Simulation summary

When Rb2Sn3Te5 [C2/m] is calculated with PET-MAD-S 1.6 (machine-learned potential), the volume is 39.2 Å³ per atom.

We ran SOGGA on Hg5SSeTe3 [R3m, no. 160] and found that its volume is 31.2 Å³ per atom.

We ran PBEsol on Sn2HgZnCu4Se6Te2 [Cm, no. 8] (+3% axial strain in the [010] direction) and found that its volume is 25.0 Å³ per atom.

We ran LDA on PtGa [R-3m] and found that its volume is 16.6 Å³ per atom.

When AlCuCo [I4mm, no. 107] (P = 8 GPa) is calculated with r2SCAN+rVV10, the volume is 11.0 Å³ per atom.

We ran SevenNet-0 (machine-learned potential) on Pd2Fe5Mn [Pmmm, no. 47] (+1% biaxial strain parallel to (001)) (remark: doubtful: it relaxed to a cell whose proportions differ from the given one's by over 8%) and found that its volume is 12.9 Å³ per atom.

We ran HISS on RhYLiSb [F-43m, no. 216] and found that its volume is 17.8 Å³ per atom.

We ran r²SCAN on NiCo8Ir2 [C2/m, no. 12] and found that its volume is 11.6 Å³ per atom.